aqueous reaction Si(NH2)2(OH)-NHSiH3 + H3PO4 + H3O⁺ (Si–N cleavage, silicon nitride cluster model), associative mechanism, 3 additional explicit waters, preformed etchant complex at 1 mol/L by r2SCAN-D4/SMD//B3LYP-D4 (remark: this method missed its lab check) -> relative Gibbs energy of intermediate 3 (adduct, 25 °C, separated reactants = 0) -69.3 kJ/mol
the aqueous cleavage of the Si-O bond of SiF3-OHf(OH)3 (a cluster model of a silicate of Hf) by HF2⁻, 3 further explicit waters, etchant at 1 mol/L, associative path by ωB97M-V/SMD//B3LYP-D4 (remark: this method missed its lab check; includes the metal's uptake of water; the metal may hold too few waters; forms with a further bridge, which can be much lower, were left out) -> relative Gibbs energy of intermediate 3 (adduct, 25 °C, separated reactants = 0) -99.4 kJ/mol, ΔG‡ of TS4 (Si–O bond scission) measured from the separated reactants at 25 °C -43.6 kJ/mol, Gibbs energy ΔG of the post-reactive complex relative to the reactants at infinite separation (25 °C) -88.9 kJ/mol
breaking of the Zr-O bond in a cluster model of ZrO2, Zr(OH)3-OZr(OH)3, on reaction with HF in the aqueous phase, 6 additional explicit water molecules, 1 M etchant, pathway in which the metal first binds the incoming group by ωB97M-V/C-PCM//B3LYP-D4 (remark: this method missed its lab check; includes the metal's uptake of water; the metal may hold too few waters; forms with a further bridge, which can be much lower, were left out) -> free-energy change from the separated reactants to the third intermediate at 25 °C (scissile bond intact, incoming non-water group coordinated to the metal) -132.6 kJ/mol, Gibbs energy ΔG of the post-reactive complex relative to the reactants at infinite separation (25 °C) -169.0 kJ/mol
aqueous cleavage of the Si-O bond of Si(NH2)3-OSiH3 (a cluster model of silicon oxynitride) by HO2⁻ (keeping its O-O bond), microsolvated by 3 extra waters, 1 mol/L etchant, associative route by PBE0-D3(BJ)/SMD//B3LYP-D4 (remark: this method missed its lab check) -> relative Gibbs energy of intermediate 3 (adduct, 25 °C, separated reactants = 0) 18.9 kJ/mol, ΔG‡ of TS4 (Si–O bond scission) measured from the separated reactants at 25 °C 59.3 kJ/mol, Gibbs energy ΔG of the post-reactive complex relative to the reactants at infinite separation (25 °C) 1.8 kJ/mol